Computed values

crystal, space group, functional, result
C16H12F4N2, No. 14, r2SCAN+rVV10, 2p-projected electron count per F site in the occupied bands 5.3; mean energy of the filled fluorine 2p states measured from the valence band edge -5.67 eV
TlMgBr3, Pnma, r2SCAN+rVV10, energy above the hull (EAH) 0.0 meV per atom; cohesion energy 3.15 eV per atom; calculated density 5.53 g cm⁻³; formation energy E_f calculated with spin–orbit coupling (SOC) -1.386 eV per atom